PbSn2GeBr8 (P2/m), 119Sn Mössbauer spectrum by r2SCAN+rVV10 => δ(Sn) relative to CaSnO3 or SnO2 4.20 mm/s, quadrupolar splitting for Sn 0.12 mm/s, electric field gradient Vzz at Sn -1.45 ×10²¹ V/m², ηQ(Sn) 0.34
Ti2InKO6 (C2/c) by DFT (r2SCAN) => effective mass of electrons along the crystallographic b axis 2.7 m_e, me* at 4° from c 3.0 m_e, CB effective mass me* at 4° from the a* direction 20 m_e
Ga5P3Te3 (Pmm2) by r2SCAN+rVV10 => EF-referenced center of mass of the occupied Te 5s partial DOS -11.92 eV, per-atom electron population of the occupied Te(5p) states 4.2, EF-referenced center of mass of the occupied Te 5p partial DOS -3.58 eV
Ir2Ac4Se (R-3m) by r2SCAN+rVV10 => electric field gradient Vzz at Se 0.68 ×10²¹ V/m², ηQ(Se) 0.00
Y12Si5S28 (P1) by DFT (r2SCAN) => DOS effective mass md* of the conduction band 1.9 m_e, Nc at room temperature 6.8e+19 cm^-3, energy distance from the lowest conduction band to the next 0.32 eV, mh* 4.4 m_e, mh* (DOS) 6.5 m_e, effective valence band density of states (300 K) 4.1e+20 cm^-3
C12H15FN2O4 (C2) by r2SCAN+rVV10 shifted to the HSE06 gap => static refractive index n(0) 1.70, ε∞ 2.90, RI at 589 nm 1.73, Δn (long-wavelength limit) 0.270, birefringence Δn at 589 nm 0.310, Vd 29
PuGeI6 (C2/m) by r2SCAN+rVV10 => first-neighbor distance r(Pu–I) 2.97 Å, first-neighbor distance r(Ge–I) 2.98 Å
Cr2TlBr6 (P-31m) by r2SCAN+U+rVV10 => N(EF) 0.37 per eV per atom
PaAgNa2Te4 (P2/m) by r2SCAN + SOC => spin splitting ΔEVB 0.00 meV, valence-band spin-splitting strength αv 0.00 eV Å, spin splitting of the conduction band 0.00 meV, CB spin-splitting coefficient α 0.00 eV Å
CuPtMo3N (P213) by DFT (r2SCAN) => PDOS(EF) of molybdenum 4d orbitals per eV per atom of Mo 0.45, PDOS(EF) of platinum 5d orbitals per eV per atom of Pt 0.24, PDOS(EF) of copper 3d orbitals per eV per atom of Cu 0.12, PDOS(EF) of nitrogen 2p orbitals per eV per atom of N 0.058
GaAuCl5 (C2/c) by r2SCAN+rVV10 => first-neighbor distance r(Ga–Cl) 2.13 Å, first-neighbor distance r(Au–Cl) 2.35 Å
CaCu9Cd2 (P4/mbm) by DFT (r2SCAN) => V/N 14.4 A^3/atom
TiKCl3 (P1) by r2SCAN+U+rVV10 => average volume of potassium atoms by Bader partitioning 22.1 Å³, average volume of titanium atoms by Bader partitioning 11.6 Å³, average volume of chlorine atoms by Bader partitioning 31.7 Å³
SrGe2As2 (P42mc) by r2SCAN+rVV10 => bulk modulus K 54 GPa
ScPt2Zn (I4/mmm) by DFT (r2SCAN) => N(EF) 0.27 per eV per atom
Cu2Zn3As4O16 (P1) by DFT (r2SCAN) => elastic stiffness constant C45 0.1 GPa, elastic stiffness constant C46 0.8 GPa, elastic stiffness constant C56 8.2 GPa
SnTi4ON2 (P-6m2) by DFT (r2SCAN) => first-neighbor distance r(Ti–N) 2.07 Å, first-neighbor distance r(Ti–O) 2.25 Å, first-neighbor distance r(Ti–Sn) 2.94 Å
Y2MnFeCl2 (P3m1) by r2SCAN+rVV10 => saturation magnetization 0.037 T, degree of spin polarisation at the Fermi energy 19 %
C10H20I8S4 (P-1) by r2SCAN+rVV10 => average electron effective mass 7.50 m_e
Cu3Li4KF12 (Im-3) by DFT (r2SCAN) => average volume of potassium atoms by Bader partitioning 15.7 Å³, average volume of lithium atoms by Bader partitioning 2.9 Å³, average volume of copper atoms by Bader partitioning 9.4 Å³, average volume of fluorine atoms by Bader partitioning 12.6 Å³
ZnTi8C4 (C2/m) by DFT (r2SCAN) => wavelength of the reflectance dip 460 nm, reflectance R(λ_dip) 40 %
NbPbRbS4 (P21/m) by r2SCAN+rVV10 => ΔE_hull 24 meV/atom, E_coh per atom 4.38 eV per atom, density 4.18 g/cm3, energy of formation including the spin-orbit interaction -1.058 eV per atom
VCoRhIr (Pmmm) by DFT (r2SCAN) => first-neighbor distance r(Co–Ir) 2.61 Å, first-neighbor distance r(V–Rh) 2.61 Å
VFrS2 (C2/c) by r2SCAN+rVV10 => DOS effective mass md* of the conduction band 8.2 m_e, Nc at room temperature 5.9e+20 cm^-3, energy distance from the lowest conduction band to the next 0.81 eV, mh* 4.9 m_e, mh* (DOS) 11 m_e, effective valence band density of states (300 K) 8.6e+20 cm^-3